Computed values

Formula & Symmetry & Case & Theory & Remark & Result \\
\hline
BC8 Si & - & uniaxial ε_[001] = +3%, ε$_⊥$ = 0 & DFT-PBEsol & doubtful: differences from other cells or methods may come from unequal k-meshes, smearings or other settings & lowest optical phonon at the zone centre (negative if imaginary) 151.9 cm⁻¹ \\
monoclinic CsI$_2$ & C2/m & - & DFT-PBEsol & - & lowest optical phonon at the zone centre (negative if imaginary) 11.97 cm⁻¹; mean electronic relative permittivity 4.609; long-wavelength refractive index (mean over directions) 2.147 \\
cubic MnCrNb$_2$ & Fm$\bar{3}$m & uniaxial ε_[001] = +2%, ε$_⊥$ = 0 & PET-OMat-S (machine-learned potential) & - & lowest optical phonon at the zone centre (negative if imaginary) 209.7 cm⁻¹ \\
rhombohedral Sn$_2$MoS$_6$ & R$\bar{3}$ & - & rVV10 & - & lowest optical phonon at the zone centre (negative if imaginary) -113.4 cm⁻¹ \\
rhombohedral AlGaB$_3$N$_5$ & R3m & - & r2SCAN+D4 & - & lowest optical phonon at the zone centre (negative if imaginary) 131.1 cm⁻¹; mean electronic relative permittivity 4.780; long-wavelength refractive index (mean over directions) 2.186; birefringence (extraordinary less ordinary index) -0.001 \\
BePbSn$_2$Te$_4$ & P2/m & - & DFT-PBEsol & - & lowest optical phonon at the zone centre (negative if imaginary) -194.3 cm⁻¹ \\
hexagonal GaCdBa & P6$_3$/mmc & keeping the BaCdSn lattice & DFT-PBEsol & - & lowest optical phonon at the zone centre (negative if imaginary) 44.70 cm⁻¹ \\
trigonal HfSiCSn & P3m1 & keeping the GeSiCSn lattice & HISS & - & lowest optical phonon at the zone centre (negative if imaginary) 98.36 cm⁻¹ \\
rhombohedral TeO$_3$ & R$\bar{3}$c & biaxially strained by -3% in the (0001) plane & DFT-r2SCAN & - & lowest optical phonon at the zone centre (negative if imaginary) 224.6 cm⁻¹ \\
CsPbBr3 & R-3c & -1.5% biaxial strain in the (0001) plane & DFT (LDA) & - & lowest optical phonon at the zone centre (negative if imaginary) -26.02 cm⁻¹ \\
tetragonal BiGa$_2$Co$_4$Nb$_4$Sb & I$\bar{4}$ & - & HSEsol & - & lowest optical phonon at the zone centre (negative if imaginary) 97.51 cm⁻¹ \\
trigonal RhLiNa$_2$H$_6$ & P$\bar{3}$m1 & - & DFT-PBEsol & - & lowest optical phonon at the zone centre (negative if imaginary) 132.7 cm⁻¹; mean electronic relative permittivity 3.276; long-wavelength refractive index (mean over directions) 1.810; birefringence (extraordinary less ordinary index) 0.016 \\
Sn3Si4C3 & R3m & - & PET-OMat-S (machine-learned potential) & - & lowest optical phonon at the zone centre (negative if imaginary) 52.78 cm⁻¹ \\
Ta5Nb & P4/mmm & - & DFT-HSE06 & - & lowest optical phonon at the zone centre (negative if imaginary) 57.65 cm⁻¹ \\
monoclinic Ni$_4$TeS$_3$ & Pm & - & rVV10 & - & lowest optical phonon at the zone centre (negative if imaginary) 69.88 cm⁻¹ \\
tetragonal Rb$_4$SSe & P4/mmm & biaxially strained by +0.5% in the (001) plane & DFT-r2SCAN & - & lowest optical phonon at the zone centre (negative if imaginary) 48.80 cm⁻¹; mean electronic relative permittivity 3.041; long-wavelength refractive index (mean over directions) 1.744; birefringence (extraordinary less ordinary index) 0.000 \\
monoclinic CdSnGeZnO$_4$ & Pm & [010], [001] shear strain component = +1.5% & DFT-r2SCAN & - & lowest optical phonon at the zone centre (negative if imaginary) 55.34 cm⁻¹; mean electronic relative permittivity 7.591; long-wavelength refractive index (mean over directions) 2.755 \\
orthorhombic V$_3$C$_2$N & Immm & - & DFT-r2SCAN & - & lowest optical phonon at the zone centre (negative if imaginary) -66.11 cm⁻¹ \\
tetragonal AlInCu$_2$Te$_4$ & I$\bar{4}$2m & - & DFT-PBEsol & - & lowest optical phonon at the zone centre (negative if imaginary) 48.38 cm⁻¹; mean lattice thermal conductivity at 300 K 9.367 W/(m K); lattice thermal conductivity across the c axis at 300 K 9.846 W/(m K); lattice thermal conductivity along the c axis at 300 K 8.408 W/(m K); mean lattice thermal conductivity at 300 K with a single isotope of each element 9.531 W/(m K) \\
cubic BeO$_2$ & Pa$\bar{3}$ & biaxially strained by -1% in the (001) plane & DFT-PBEsol & - & lowest optical phonon at the zone centre (negative if imaginary) 351.1 cm⁻¹; mean electronic relative permittivity 3.810; long-wavelength refractive index (mean over directions) 1.952 \\
cubic Li$_2$RbAs & Fm$\bar{3}$m & - & DFT (LDA) & - & lowest optical phonon at the zone centre (negative if imaginary) 107.8 cm⁻¹ \\
CaLa2Ir & R3m & - & optB88-vdW & - & lowest optical phonon at the zone centre (negative if imaginary) 61.12 cm⁻¹ \\
tetragonal Ga$_2$TiMg & P4/mmm & - & AM05 & - & lowest optical phonon at the zone centre (negative if imaginary) 150.2 cm⁻¹ \\
orthorhombic PSF$_3$ & Pmn2$_1$ & at 1.5 GPa & HSE06+D3 & - & lowest optical phonon at the zone centre (negative if imaginary) 51.90 cm⁻¹ \\